Simulation summary

ωB97M-V/SMD//B3LYP-D4 predicts that the intermediate in the aqueous oxidation of the Ge-Ge bond of Ge(OGeH3)2(GeH3)-GeH3 (a cluster model of germanium under its native oxide) by HO2⁻ (3 further explicit waters, etchant at 1 mol/L, multistep oxidation; at this point: adduct) has a Wiberg bond index (WBI) for the Ge-Ge bond to the departing group of 0.91, an IAO partial charge of the central Ge of 0.90 e and a charge of the departing Ge atom in the intrinsic atomic orbital basis of 0.23 e.
ωB97M-V/SMD//B3LYP-D4 predicts that the second transition state in the aqueous cleavage of the Ge-Ge bond of GeH(OH)2-GeH3 (a cluster model of germanium) by water (helped by NH3) (3 further explicit waters, etchant at 1 mol/L, associative path; at this point: Ge-Ge breaks) has a Wiberg bond index (WBI) for the Ge-Ge bond to the departing group of 0.17, an IAO partial charge of the central Ge of 1.44 e and a charge of the departing Ge atom in the intrinsic atomic orbital basis of -0.38 e.
ωB97M-V/SMD//B3LYP-D4 predicts that the first transition state in the aqueous oxidation of the Ge-Ge bond of Ge(OGeH3)(GeH3)2-GeH3 (a cluster model of germanium under its native oxide) by peracetic acid (3 further explicit waters, etchant at 1 mol/L, multistep oxidation; at this point: Ge-O forms) has a Wiberg bond index (WBI) for the Ge-Ge bond to the departing group of 0.96, an IAO partial charge of the central Ge of 0.38 e, a charge of the departing Ge atom in the intrinsic atomic orbital basis of 0.31 e and a Wiberg index for the partially formed Ge-O bond of 0.05.
ωB97M-V/SMD//B3LYP-D4 predicts that the transition state in the aqueous oxidation of the Ge-Ge bond of Ge(GeH3)3-GeH3 (a cluster model of germanium) by H2O2 with HCl (3 further explicit waters, etchant at 1 mol/L, its parts already together, one-step oxidation; at this point: 2 Ge-O bonds form, Ge-Ge breaks and O-O breaks) (remark: probably too high, as this functional overestimates saddles with a long O-O bond) has a Wiberg bond index (WBI) for the Ge-Ge bond to the departing group of 0.77, an IAO partial charge of the central Ge of -0.07 e, a charge of the departing Ge atom in the intrinsic atomic orbital basis of 0.38 e and a Wiberg index for the partially formed Ge-O bond of 0.17.
ωB97M-V/SMD//B3LYP-D4 predicts that the second transition state in the aqueous oxidation of the Ge-Ge bond of GeH(OH)2-GeH3 (a cluster model of germanium) by H2O2 with F⁻ (3 further explicit waters, etchant at 1 mol/L, its parts already together, multistep oxidation; at this point: Ge-O forms, Ge-Ge breaks, O-O breaks and H transfer) has a Wiberg bond index (WBI) for the Ge-Ge bond to the departing group of 0.63, an IAO partial charge of the central Ge of 1.18 e and a charge of the departing Ge atom in the intrinsic atomic orbital basis of 0.21 e.
ωB97M-V/SMD//B3LYP-D4 gives the first intermediate in the aqueous oxidation of the Ge-Ge bond of GeH(OH)2-GeH3 (a cluster model of germanium) by H2SO5 (3 further explicit waters, etchant at 1 mol/L, its parts already together, multistep oxidation; at this point: adduct) a Wiberg bond index (WBI) for the Ge-Ge bond to the departing group of 0.94, an IAO partial charge of the central Ge of 1.01 e and a charge of the departing Ge atom in the intrinsic atomic orbital basis of 0.30 e.
ωB97M-V/SMD//B3LYP-D4 predicts that the first transition state in the aqueous cleavage of the Ge-Ge bond of Ge(OGeH3)(GeH3)2-GeH3 (a cluster model of germanium under its native oxide) by water (3 further explicit waters, in pure water, associative path; at this point: Ge-O forms and H transfer) has a Wiberg bond index (WBI) for the Ge-Ge bond to the departing group of 0.77, an IAO partial charge of the central Ge of 0.60 e, a charge of the departing Ge atom in the intrinsic atomic orbital basis of 0.06 e and a Wiberg index for the partially formed Ge-O bond of 0.52.